1. Si0.5Ge0.5(100)-(2×1):H (one H per dimer atom), etch step (*Ge)2(*SiH)Ge• + CHF3(g) → (*Ge)2(*SiH)GeF + CHF2(g) (the dangling bond taking F from CHF3), 1.22 nm² supercell: r²SCAN+rVV10 (remark: its k-points omit Γ, so the gap may be too wide; one random arrangement of the alloy) lowest unoccupied energy level of the slab relative to vacuum after the reaction step and removal of any gaseous product -3.73 eV
2. Si(100)-(2×1) with a monolayer of hydrogen (one H on every dimerized Si), reaction Si-H* + Mg(EtCp)2 → Si-Mg(EtCp)* + EtCpH (ligand exchange on a hydrogen-ended surface), 1.18 nm² surface cell: HSE06-D3(BJ)//r²SCAN+rVV10 (remark: its k-points omit Γ, so the gap may be too wide) slab LUMO energy relative to vacuum after the reaction step (any gaseous product removed) -3.03 eV
3. otherwise pristine AlAs(110) surface, reaction Cl* + H* → HCl(g) (recombinative desorption) at two bonded surface atoms (Al-Cl and As-H), 1.36 nm² surface cell: HSE06-D3(BJ)//r²SCAN+rVV10 (remark: its k-points omit Γ, so the gap may be too wide) slab LUMO energy relative to vacuum after the reaction step (any gaseous product removed) -3.80 eV